r2SCAN meta-GGA gives In3CuZr2 in No. 8 a Re(ε) at 633 nm of 5.6 and an Im(ε) at 633 nm of 17.